Calculated properties

- P63mc phase of AlN incorporating 3.0×10²¹ Sn atoms per cm³ in place of 6.25% of its Al atoms, periodic charge-neutral doping, pristine r2SCAN lattice constants, SOC not included: HSE06 on r2SCAN geometries (remark: not checked against measurements) calculated host Eg without dopants 5.584 eV, energy separation of filled and empty bands in the doped crystal at the calculated k-points 0.312 eV
- P63mc phase of ZnO incorporating 2.6×10²¹ P atoms per cm³ in place of 6.25% of its Zn atoms, neutral-dopant supercell, cell held at the pristine r2SCAN lattice, mirror-only site symmetry, spin-orbit coupling omitted: HSE06 on r2SCAN geometries (remark: not checked against measurements) calculated host Eg without dopants 2.514 eV
- P63mc phase of AlN incorporating 1.3×10²¹ In atoms per cm³ in place of 2.78% of its Al atoms, periodic charge-neutral doping, pristine r2SCAN lattice constants, SOC not included: TASK on r2SCAN geometries (remark: not checked against measurements) calculated host Eg without dopants 5.876 eV, energy separation of filled and empty bands in the doped crystal at the calculated k-points 5.536 eV
- 4H-SiC (P63mc) doped with thallium to 3.0×10²¹ cm⁻³ (6.25% of the silicon sites), neutral dopants periodically arranged on hexagonal sites (4 C neighbors, symmetry 3m), undoped lattice constants from r2SCAN, SOC omitted: HSE06 on r2SCAN geometries (remark: not checked against measurements) calculated host Eg without dopants 3.137 eV
- F-43m AlAs containing 3.4×10²⁰ cm⁻³ of Ge_Al defects (1.56% of Al sites), periodic charge-neutral doping, pristine r2SCAN lattice constants, SOC not included: TASK on r2SCAN geometries (remark: not checked against measurements) calculated host Eg without dopants 2.451 eV
- InP (F-43m) with F on 3.12% of the P sites (6.1×10²⁰ cm⁻³), periodic array of neutral dopants, at the undoped r2SCAN+rVV10 lattice, site symmetry mm2, no spin-orbit coupling: HSE06 on r2SCAN geometries (remark: not checked against measurements) calculated host Eg without dopants 1.397 eV
- β-Ga2O3 (C2/m) with Pb on 4.17% of the Ga sites (1.6×10²¹ cm⁻³), periodic array of neutral dopants, site beside 6 O, at the undoped r2SCAN lattice, site symmetry m, no spin-orbit coupling: HSE06 on r2SCAN geometries (remark: not checked against measurements) calculated host Eg without dopants 4.149 eV
- F-43m BAs containing 5.7×10²⁰ cm⁻³ of Se_As defects (1.56% of As sites), periodic charge-neutral doping, pristine r2SCAN lattice constants, SOC not included: TASK on r2SCAN geometries (remark: not checked against measurements) calculated host Eg without dopants 1.574 eV
- F-43m ZnTe containing 2.8×10²⁰ cm⁻³ of Al_Zn defects (1.56% of Zn sites), regular array of uncharged dopant atoms, r2SCAN+rVV10-optimized cell of the undoped host, spin-orbit effects omitted: LAK on r2SCAN geometries (remark: not checked against measurements) calculated host Eg without dopants 2.135 eV